Simulation summary

hybrid DFT (HSE06) gives GaNbO4 [F-43m] (remark: without LO-TO splitting) a top zone-centre optical mode of 1049 cm^-1.

DFT (LDA) gives YN [P63/mmc] (+1.5% shear strain between [1-100] and [11-20]) a computed band-gap energy of 0.5 eV. When unstrained YN (Fm-3m) is measured, the band gap is 1.5 eV.

DFT (PBEsol) predicts that CuGaAl [I4mm] (remark: without LO-TO splitting) has a top zone-centre optical mode of 248 cm^-1.

DFT (r2SCAN) gives K2PdO2 [Cmc21] a mean atomic volume of 17 Å³ per atom.